formula & symmetry & theory & remark & net moment [μB/atom] \\
\hline
ScHfN₂ & I4₁/amd & DFT (r2SCAN) & - & 0.00 \\
Zr₂PtSi₂ & Immm & r2SCAN+rVV10 & - & 0.00 \\
MgCd₂O₃ & P3̄m1 & HSEsol & - & 0.00 \\
Nb₃GaSi & Cmmm & DFT (r2SCAN) & - & 0.00 \\
LiFeSi & P2₁/m & DFT (r2SCAN) & - & 0.00 \\
Ca₂LaRh & Pnma & DFT (r2SCAN) & - & 0.00 \\
Tl₂HgSnTe₄ & I4̄2m & r2SCAN+rVV10 & - & 0.00 \\
Ta2Be & I4/mcm & DFT (r2SCAN) & - & 0.00 \\
Hf₂(CN₂)N₂ & P3̄m1 & DFT (r2SCAN) & - & 0.00 \\
SrLaBi & I4/mmm & DFT (r2SCAN) & the magnetic order is undecided & 0.24 \\
NaInW₂O₈ & P2/c & hybrid DFT (HSE06) & - & 0.00 \\
CuAlSeS & I2₁2₁2₁ & r2SCAN+rVV10 & - & 0.00 \\
FeOF & P4₂/m & r2SCAN+U & - & 0.00 \\
Zr4RuPd & P4/mmm & DFT (r2SCAN) & - & 0.00 \\
SrCa₄O₅ & C2/m & DFT (r2SCAN) & - & 0.00 \\
CaGaP & Pnma & hybrid DFT (HSE06) & - & 0.00 \\
SrHfN₂ & P4/nmm & r2SCAN+rVV10 & - & 0.00 \\
KLiTiF₆ & P312 & DFT (r2SCAN) & - & 0.00 \\
K₂S & Fm3̄m & DFT (r2SCAN) & - & 0.00 \\
Cs₁₂K₃Au₄ & Im3̄m & DFT (r2SCAN) & - & 0.00 \\
ZrNb₂O₆ & P4₂/mnm & DFT (r2SCAN) & - & 0.00 \\
Sr2AuN & Cmcm & DFT (r2SCAN) & - & 0.00 \\
GaAl₂P₃ & P3m1 & hybrid DFT (HSE06) & - & 0.00 \\
ScHf₄N₄ & I4/m & DFT (r2SCAN) & - & 0.00 \\